DFT results

Compound  Case  Functional  Remark  Result
cluster of 5 Ag atoms on α-cristobalite SiO<sub>2</sub>(101) terminated by 2.4 OSi(CH3)3 and 2.4 OH groups per square nanometer  lowest total energy among the structures sampled, no cluster-surface reaction  rev-vdW-DF2  the same calculation in r2SCAN+rVV10 missed its lab check; an atom lies within the surface; may include a change of the surface itself; the program warned about an electronic state; a cluster changed between flat and heaped in this method; the flat form isn't level  energy per atom to break the cluster up completely into isolated adatoms on the surface 1.14 eV; dissociation energy for loss of one atom as an isolated adatom 1.26 eV
Ni_6 on TiN(111):F, with F in all sites of the next N layer  lowest total energy among the structures sampled, no cluster-surface reaction  RPBE  the same calculation in r2SCAN+rVV10 missed its lab check; a larger cell may hold a lower, longer shape; rests on an intact structure that is metastable against reacting with the surface; an idealized termination  energy per atom to break the cluster up completely into isolated adatoms on the surface 1.44 eV; dissociation energy for loss of one atom as an isolated adatom 2.39 eV; excess energy per atom relative to the bulk metal 1.87 eV; average energy per atom needed to remove all atoms of the cluster from the surface to vacuum as free atoms 2.26 eV; splitting energy into 4-atom + 2-atom adsorbed clusters 3.13 eV; splitting energy into 3-atom + 3-atom adsorbed clusters 3.49 eV
In ad-cluster of 6 atoms on Rh(111)  lowest total energy among the structures sampled, no cluster-surface reaction  DFT-PBEsol  the same calculation in r2SCAN+rVV10 missed its lab check; a larger cell may hold a lower, longer shape  energy per atom to break the cluster up completely into isolated adatoms on the surface 0.10 eV; dissociation energy for loss of one atom as an isolated adatom 0.15 eV; average energy per atom needed to remove all atoms of the cluster from the surface to vacuum as free atoms 3.81 eV; splitting energy into 4-atom + 2-atom adsorbed clusters 0.22 eV; splitting energy into 3-atom + 3-atom adsorbed clusters 0.22 eV
supported Al_5 cluster on 1L SnS<sub>2</sub> (1T polytype)  lowest total energy among the structures sampled, no cluster-surface reaction  rev-vdW-DF2  the same calculation in r2SCAN+rVV10 missed its lab check; the intact adatom is only metastable; a larger cell may hold a lower, longer shape; rests on an intact structure that is metastable against reacting with the surface  energy per atom to break the cluster up completely into isolated adatoms on the surface 0.13 eV; dissociation energy for loss of one atom as an isolated adatom -0.86 eV
Re ad-cluster of 5 atoms on Cu(100)  lowest total energy among the structures sampled, no cluster-surface reaction  DFT-PBEsol  the same calculation in r2SCAN+rVV10 missed its lab check  energy per atom to break the cluster up completely into isolated adatoms on the surface 2.65 eV; dissociation energy for loss of one atom as an isolated adatom 2.85 eV; excess energy per atom relative to the bulk metal 2.19 eV; average energy per atom needed to remove all atoms of the cluster from the surface to vacuum as free atoms 6.60 eV; splitting energy into 3-atom + 2-atom adsorbed clusters 4.43 eV
Re ad-cluster of 2 atoms on Co(0001)  lowest total energy among the structures sampled, no cluster-surface reaction  RPBE  the same calculation in r2SCAN+rVV10 missed its lab check  energy per atom to break the cluster up completely into isolated adatoms on the surface 0.75 eV; dissociation energy for loss of one atom as an isolated adatom 1.51 eV; excess energy per atom relative to the bulk metal 2.45 eV; average energy per atom needed to remove all atoms of the cluster from the surface to vacuum as free atoms 4.59 eV
Ta_3 cluster on monolayer MoTe<sub>2</sub>  lowest total energy among the structures sampled, no cluster-surface reaction  r²SCAN+rVV10  this method missed its lab check; rests on an intact structure that is metastable against reacting with the surface; the program warned about an electronic state  energy per atom to break the cluster up completely into isolated adatoms on the surface 2.03 eV; dissociation energy for loss of one atom as an isolated adatom 3.92 eV; excess energy per atom relative to the bulk metal 3.83 eV; average energy per atom needed to remove all atoms of the cluster from the surface to vacuum as free atoms 4.47 eV
Al_3 on clean C54 TiSi<sub>2</sub>(001)  lowest total energy among the structures sampled, no cluster-surface reaction  DFT-PBEsol  the same calculation in r2SCAN+rVV10 missed its lab check; rests on an intact structure that is metastable against reacting with the surface; the thin slab distorts; the surface is metastable, as it has a lower form  energy per atom to break the cluster up completely into isolated adatoms on the surface 0.42 eV; dissociation energy for loss of one atom as an isolated adatom 0.58 eV
4-atom Ag cluster on the bare RuAl(110) surface  lowest total energy among the structures sampled, no cluster-surface reaction  DFT-PBEsol  the same calculation in r2SCAN+rVV10 missed its lab check  energy per atom to break the cluster up completely into isolated adatoms on the surface 0.24 eV; dissociation energy for loss of one atom as an isolated adatom 0.42 eV; excess energy per atom relative to the bulk metal 0.06 eV; average energy per atom needed to remove all atoms of the cluster from the surface to vacuum as free atoms 3.03 eV; splitting energy into 2-atom + 2-atom adsorbed clusters 0.43 eV
a 2-atom Mn cluster on Ir(111)  lowest form found, unreacted with the surface  DFT-PBEsol  the same calculation in r2SCAN+rVV10 missed its lab check  energy per atom to break the cluster up completely into isolated adatoms on the surface 0.01 eV; dissociation energy for loss of one atom as an isolated adatom 0.02 eV; average energy per atom needed to remove all atoms of the cluster from the surface to vacuum as free atoms 4.21 eV
a 2-atom Sn cluster on bare WC(0001), ending in W  lowest form found, unreacted with the surface  RPBE  the same calculation in r2SCAN+rVV10 missed its lab check  energy per atom to break the cluster up completely into isolated adatoms on the surface 0.29 eV; dissociation energy for loss of one atom as an isolated adatom 0.58 eV; average energy per atom needed to remove all atoms of the cluster from the surface to vacuum as free atoms 3.71 eV
5-atom Ta cluster on the bare ZrN(100) surface  lowest total energy among the structures sampled, no cluster-surface reaction  r²SCAN+rVV10  this method missed its lab check; the program warned about an electronic state  energy per atom to break the cluster up completely into isolated adatoms on the surface 1.72 eV; dissociation energy for loss of one atom as an isolated adatom 1.62 eV; excess energy per atom relative to the bulk metal 1.77 eV; average energy per atom needed to remove all atoms of the cluster from the surface to vacuum as free atoms 6.54 eV; splitting energy into 3-atom + 2-atom adsorbed clusters 2.89 eV